Calculated properties

PBE predicts that the (100) face of rutile VO₂ (P4₂/mnm) (11.5 Å film) has a mean distance to the nearest neighbour of 1.862 Å, a distance between the film's outermost nuclei of 11.16 Å and a shortest distance between two atoms of 1.753 Å.